Calculated properties

formula; space group; theory; result
CaYIr4Ge4; P4/mmm; r2SCAN meta-GGA; "Vzz at the Ir nucleus 0.84 ×10²¹ V/m²; asymmetry parameter of the electric field gradient at Ir 0.07; modulus of the iridium nuclear quadrupole coupling e²Qq/h 16.6 MHz; highest NQR transition frequency for Ir 8.33 MHz"
Cs2NaCaF6; Fm-3m; HSE06 hybrid DFT; maximum absolute site-projected moment within F spheres 0.17 Bohr magnetons
Ti2VCo3; P-3m1; r²SCAN + spin-orbit coupling; μ_orb of V (spins ∥ a) -0.003 Bohr magnetons
Al10Si2O19; Pm; r2SCAN meta-GGA; "conduction-band Fröhlich electron–phonon coupling constant 2.47; electron polaron binding energy Ep 233 meV; m*_pol (electron) 1.4 m_e"